First-principles data

Q: What does r2SCAN+rVV10 on r2SCAN geometries give for the recoil ejection of SiH2F from the surface of HF-modified H-Si(111) (originally one H on each top Si, 3.5 HF/nm² added) (whole SiH2F group kicked along the outward surface normal, 1 Si–Si bond to the surface, group's Si atom 0.64 Å below the topmost atom, 1.15 nm² cell, 0 K) (remark: the same calculation in r2SCAN missed its lab check on differences between elements' cohesive energies)?
A: The energy to remove a neutral SiH2F fragment to infinity without any relaxation is 3.15 eV.

Task: estimate the PBEsol on r2SCAN geometries result for the recoil ejection of Cl from the surface of initially adsorbate-free Al(110) slab with Cl added at an areal density of 6.7 nm⁻² (primary knock-on atom Cl in the topmost position, 1 Cl–Al bond to the slab, directed along the normal toward vacuum, 0.90 nm² cell, 0 K) (remark: the same calculation in r2SCAN missed its lab check on differences between elements' cohesive energies).
Answer: vertical dissociation energy for removing a neutral chlorine atom at fixed geometry 3.85 eV